{"formula": "orthorhombic Ti₃Ru", "sg": "Immm", "xc": "HSE", "transverse speed of sound in a polycrystal [km/s]": 3.761, "elastic Debye temperature [K]": 498.3}
{"formula": "beta-RbSiH₃", "xc": "LDA", "transverse speed of sound in a polycrystal [km/s]": 1.911, "elastic Debye temperature [K]": 252.3}
{"formula": "triclinic ZnYGaSe₂STe", "sg": "P1", "xc": "GGA-PBEsol", "transverse speed of sound in a polycrystal [km/s]": 1.995, "elastic Debye temperature [K]": 223.4}
{"formula": "cubic BaCa₃Se₄", "sg": "Pm-3m", "xc": "PET-OMAD-S (machine-learned potential)", "transverse speed of sound in a polycrystal [km/s]": 2.597, "elastic Debye temperature [K]": 281.5}
{"formula": "triclinic In₂PbICl₅", "sg": "P1", "xc": "GGA-PBEsol", "transverse speed of sound in a polycrystal [km/s]": 1.052, "elastic Debye temperature [K]": 112.0}
{"formula": "rhombohedral Ca₂Co₃Au", "sg": "R-3m", "xc": "HSE", "transverse speed of sound in a polycrystal [km/s]": 1.966, "elastic Debye temperature [K]": 247.9}
{"formula": "tetragonal Cr₇Ir", "sg": "I4/mmm", "xc": "GGA-PBEsol", "remark": "doubtful", "transverse speed of sound in a polycrystal [km/s]": 3.538, "elastic Debye temperature [K]": 518.3}
{"formula": "AlScInN3", "sg": "P2/m", "xc": "GGA-PBEsol", "transverse speed of sound in a polycrystal [km/s]": 4.746, "elastic Debye temperature [K]": 709.5}
{"formula": "PNSe", "sg": "I212121", "xc": "GGA-PBEsol", "transverse speed of sound in a polycrystal [km/s]": 2.704, "elastic Debye temperature [K]": 329.9}
{"formula": "monoclinic Sr₂Ca₂MgCdAs₂Sb₂", "sg": "Cm", "xc": "PET-OMat-S (machine-learned potential)", "transverse speed of sound in a polycrystal [km/s]": 2.263, "elastic Debye temperature [K]": 240.7}
{"formula": "orthorhombic HgZn₄Se₄Te", "sg": "Imm2", "xc": "GGA-PBEsol", "transverse speed of sound in a polycrystal [km/s]": 1.981, "elastic Debye temperature [K]": 227.0}
{"formula": "Sr2Sb2O5", "sg": "C2/m", "xc": "LDA", "remark": "doubtful: it relaxed to a cell whose proportions differ from the given one's by over 8%", "transverse speed of sound in a polycrystal [km/s]": 2.003, "elastic Debye temperature [K]": 263.9}